First-principles data

- RhFeSrP₂ in I-4m2: DFT (PBEsol) bulk modulus 97 GPa
- CuPd₇ in Fm-3m, iron on the copper site, sublattice concentration 1/4: DFT (PBEsol) (remark: doubtful) D(E) averaged from about 0.4 eV below to about 0.4 eV above EF 1.331 states/eV per atom, M_tot per cell 8.934 μB
- KICl2 in C2/c, (001) surface, 8.7 Å film: SG4 conduction band minimum below the vacuum level 3.68 eV
- Ni₂CoTi₂Si₄ in P3m1: r2SCAN+rVV10 D(E) averaged from about 0.4 eV below to about 0.4 eV above EF 0.314 states/eV per atom
- CoRuHfSc in F-43m, (110) facet, d_slab = 6.7 Å: HSE06 hybrid DFT (remark: doubtful: it includes the strain energy of another functional's geometry) E_surf 2.40 J m⁻²
- Mg3CdZn2Te6 in Cm: AM05 (remark: doubtful: it includes the strain energy of another functional's geometry) ΔHf -0.59 eV/atom
- Ga₃IrScY₂Ge₂ in Amm2: r2SCAN+SOC ΔHf -0.89 eV/atom
- AlPtU in P-62m, (10-10) facet, d_slab = 5.9 Å: DFT (PBEsol) mean NN distance 2.675 Å, extent of the slab's atomic coordinates along the surface normal 4.756 Å, smallest interatomic separation 2.591 Å
- AlMnYS₄ in Imma, neutral antisite yttrium on the manganese sublattice, 28 atoms/cell: SOGGA (remark: not the ground state) D(E) averaged from about 0.4 eV below to about 0.4 eV above EF 0.127 states/eV per atom, spin polarization P close to the Fermi level -38.51 %, M_tot per cell 14.19 μB, largest on-site spin moment 4.181 μB
- TaRh6Pt5 in Cmmm, (010) surface, 5.8 Å film: r2SCAN+SOC E_vac − EF 5.11 eV
- In₂CuAu₃ in P4mm, aluminum on the indium site (next to 6 Au and 4 Cu), sublattice concentration 1/8: HSE06 hybrid DFT substitution energy E_sub -0.42 eV
- copper metasilicate in Pmma: HSE06+D3(BJ) (remark: not the ground state) theoretical HOMO-LUMO gap 3.809 eV, largest on-site spin moment 0.751 μB
- SnInPd₄Ca₂ in P-3m1: SevenNet-l3i5 (machine-learned potential) C44 23.68 GPa, VRH Poisson's ratio 0.334, longitudinal wave velocity of the polycrystalline aggregate 3.726 km s⁻¹, aggregate shear-wave velocity VS 1.859 km s⁻¹, Debye characteristic temperature from elastic data 224.5 K
- CdLiRb₂F₆ in Fm-3m, magnesium on the lithium site, sublattice concentration 1/4: r2SCAN meta-GGA substitution energy E_sub -5.70 eV
- Y2CrFe in R3m, Ni substituting for Cr, 1 in 7: HSEsol D(E) averaged from about 0.4 eV below to about 0.4 eV above EF 0.623 states/eV per atom
- RuSi₄P₄ in P1, arsenic on the phosphorus site (site 4 of 4), sublattice concentration 1/24: PBEsol+DMFT max. long-lived d moment (PM state) 0.059 μB, max. instantaneous d moment 1.351 μB
- CuZrHf₄ in P4/mmm, tantalum on the zirconium site, sublattice concentration 1/4: DFT (PBEsol) D(E) averaged from about 0.4 eV below to about 0.4 eV above EF 1.031 states/eV per atom
- Al₈PAs₅Sb₂ in Cm: PBE0 theoretical max. energy gap near EF 1.817 eV, theoretical HOMO-LUMO gap 1.817 eV
- Sn₂CuAu in P-1, arsenic on the tin site (site 3 of 3), sublattice concentration 1/12: r2SCAN meta-GGA substitution energy E_sub 0.44 eV
- GaAl₅N₅P in R3: r2SCAN meta-GGA theoretical band gap 2.86 eV
- Ag6NiRh2Au3 in Cmmm: r2SCAN meta-GGA mean Rh–neighbor distance (12 nearest neighbors) 2.800 Å
- Pt₃Ti₅ in P-4m2, copper on the platinum site (12-fold site), sublattice concentration 1/12: MACE-MPA-0 (machine-learned potential) substitution energy E_sub 1.94 eV
- GaAl₃SbAs₃ in R3m: DFT (PBEsol) harmonic mean of the directional hole effective masses 0.158 m_0, shear modulus (VRH average) 36.78 GPa, polycrystalline Young's modulus (Hill) 93.06 GPa, maximum phonon frequency at Γ (simulation cell) 368.2 1/cm, ΔE_mix vs. P-43m Al₃GaSb₄ and P-43m Al₃GaAs₄ 26.61 meV/atom, VRH Poisson's ratio 0.265
- cubic BaSnO3 in Pm-3m, Ti substituting for Ba, 1 in 7: DFT (PBEsol) (remark: doubtful: the moment doesn't fit the electron count, so bands are partly filled on this k-mesh) theoretical max. energy gap near EF 0.814 eV, theoretical HOMO-LUMO gap 0.000 eV [experimental value: undoped BaSnO3 (perovskite, Pm-3m): band gap 3.0 eV (approximate)]